Computed values

Q: What does DFT-r2SCAN give for the asymmetric 52.2° grain boundary (3 -4 0)/(2 -11 10) (Σ75) in fcc Rh (remark: not checked against measurements)?
A: The grain boundary energy is 1.53 J m-2.

Task: estimate the DFT-PBEsol result for the Σ5 (001) twist grain boundary in fcc Al (remark: the same calculation in r2SCAN missed its lab check).
Answer: grain boundary energy 0.409 J m-2

Task: estimate the DFT-r2SCAN result for the Σ35 (513)[11-2] symmetric tilt grain boundary in CsCl-type RuAl (remark: not checked against measurements).
Answer: grain boundary energy 1.788 J m-2 and areal excess volume 0.37 Å

Task: estimate the DFT-PBEsol result for the Σ89 (13 3 0)[001] symmetric tilt grain boundary in bcc Mo (remark: the same calculation in r2SCAN missed its lab check).
Answer: grain boundary energy 2.049 J m-2